Calculated properties

RhNb3 (space group Fm-3m, #225) / DFT-r2SCAN / density of states within about 0.2 eV of the Fermi level: 0.602 states/eV per atom / mean Fermi velocity: 3.907 10⁵ m/s / Drude plasma energy (mean over directions): 4.320 eV / resistivity times mean free path, ρλ (mean over directions): 13.05 10⁻¹⁶ Ω m²